DFT results

With PET-OMat-S (machine-learned potential), we obtain for Cs2NaLiZn2Se4 (space group C222) a formation enthalpy of -1.02 eV per atom. With DFT (PBEsol), we obtain for Cu3Au-type Pt3Cd a formation enthalpy of -0.18 eV per atom. With DFT (r2SCAN), we obtain for Hg2Mg4SeTe5 (space group P3m1, No. 156) a formation enthalpy of -0.78 eV per atom. Calculations on Sc2Ni2Si (space group Immm, No. 71) with r2SCAN+rVV10 (remark: doubtful: it includes the strain energy of another functional's geometry) yield a formation enthalpy of -0.73 eV per atom. Calculations on Ti6Ga2BC (space group Fm-3m) with PET-MAD-S 1.6 (machine-learned potential) yield a formation enthalpy of -0.60 eV per atom. Calculations on PbB2HfSe6 (space group R-3, No. 148) with DFT-LDA yield a formation enthalpy of -0.38 eV per atom. With DFT-LDA, we obtain for ZrPtO4 (space group I41md, No. 109) (remark: doubtful: it includes the strain energy of another functional's geometry) a formation enthalpy of -2.28 eV per atom. Calculations on TlClBr2 (space group P1, No. 1) with r2SCAN+D3(BJ) yield a formation enthalpy of -0.84 eV per atom. Calculations on LiLaYC3O9F (space group P3m1) with DFT-LDA yield a formation enthalpy of -2.66 eV per atom. With r2SCAN+rVV10, we obtain for Sc2CoPt3Ag2 (space group Fmmm, No. 69) a formation enthalpy of -0.63 eV per atom. Calculations on SrCaLi2Sn2 (space group P-3m1, No. 164) with DFT (PBEsol) yield a formation enthalpy of -0.56 eV per atom. Calculations on CaZnO2 (space group Cmcm) with optB88-vdW yield a formation enthalpy of -2.52 eV per atom.